Computed values

Compound & System & Method & Remark & ⁷¹Ga quadrupolar coupling constant C_Q [MHz] \\
\hline
amorphous InGaZnO₄ cooled from the melt at 3 K/ps & Ga atom (bonded to 4 O; 1.91 Å from the defect) at an O vacancy (charge +2; the missing O was bonded to 1 In, 1 Ga and 2 Zn; nearest metals Ga at 1.9 Å, In at 2.1 Å, Zn at 2.5 Å, Zn at 2.5 Å and In at 3.7 Å) & HSE06 on r2SCAN geometries & such values missed their lab check; a learned potential made the glass & 28.4 \\